Computed values

r²SCAN+rVV10 run on tetragonal Tl₂ZnSe₄ (I-4) finished: volume = 28 Å³/atom
r²SCAN run on tetragonal CaPdGa₃ (I4mm) finished: states at the Fermi level = 0.37 per eV per atom
HSE run on orthorhombic MgNb₂S₄ (Pnnm) finished: theoretical least direct gap = 1.41 eV, theoretical band gap with spin-orbit coupling = 0.93 eV
r²SCAN run on trigonal SrMgAu₂Ge₂ (P-3m1) finished: field gradient Vzz (Mg) = 0.51 ×10²¹ V/m², field gradient's asymmetry (Mg) = 0.00, quadrupole coupling size (Mg) = 2.44 MHz, highest NQR line (Mg) = 0.731 MHz, field gradient Vzz (Ge) = 8.36 ×10²¹ V/m², field gradient's asymmetry (Ge) = 0.00
r²SCAN run on rhombohedral Y₃O₃Se (R-3) finished: electron density of states mass = 0.67 m_e, effective density of conduction states at 300 K = 1.4e+19 per cm³, distance to the next conduction band = 0.18 eV, hole mass = 3.4 m_e, hole density of states mass = 10 m_e, effective density of valence states at 300 K = 8.1e+20 per cm³
r²SCAN run on monoclinic Ca₃Au (P2₁/m) finished: states at the Fermi level per eV per atom of its element (Ca 3d) = 0.67, states at the Fermi level per eV per atom of its element (Au 5d) = 0.032
r²SCAN run on orthorhombic SrIrSi₂ (Cmcm) finished: energy of formation = -0.7 eV/atom
r²SCAN run on cubic CaAu₄Bi (F-43m) finished: mean Bader charge (Ca) = 1.47 e, mean Bader charge (Au) = -0.40 e, mean Bader charge (Bi) = 0.15 e
r²SCAN+rVV10 run on monoclinic Tl₃Np₂PuSe₆ (C2/m) finished: energy above hull = 0.0 meV/atom, cohesive energy = 4.45 eV/atom, density = 8.33 g/cm³
r²SCAN+U run on monoclinic CaGeVO₅ (C2/c) finished: mean electron mass = 1.90 m_e
r²SCAN run on CsRbPbF6 (P312) finished: electrons per atom (filled shells, Pb 6p) = 0.7, band centre from the valence band top (filled shells, Pb 6p) = -2.06 eV, electrons per atom (filled shells, F 2p) = 5.6, band centre from the valence band top (filled shells, F 2p) = -0.66 eV
r²SCAN+rVV10 run on monoclinic Na₂NpGeTe₄ (P2/m) finished: mean Bader basin volume (Na) = 10.2 Å³, mean Bader basin volume (Np) = 22.3 Å³, mean Bader basin volume (Ge) = 20.3 Å³, mean Bader basin volume (Te) = 45.3 Å³
r²SCAN+U run on monoclinic Y₂NiCoO₆ (P2₁/c) finished: bulk over shear modulus = 2.39, longitudinal sound speed = 7.00 km/s, transverse sound speed = 3.63 km/s, mean sound speed = 4.06 km/s, Debye temperature = 550 K, minimum lattice thermal conductivity = 1.6 W/(m K)
HSE run on orthorhombic BaCuVS₃ (Cmcm) finished: theoretical band gap = 1.0 eV
r²SCAN+rVV10 run on CsBiSnTe3 (P21/m) finished: energy above hull = 0.0 meV/atom, cohesive energy = 2.97 eV/atom, density = 5.70 g/cm³, formation energy with spin-orbit coupling = -0.545 eV/atom
r²SCAN run on orthorhombic La₂Co₂In (Immm) (remark: With all its spins parallel, the crystal lies 0.81 meV per spin above this order in r2SCAN, which is far less than in the model. So its spins don't follow the model, and none of these values can be relied on) finished: mean spins with what they induce (Co) = 0.87 μB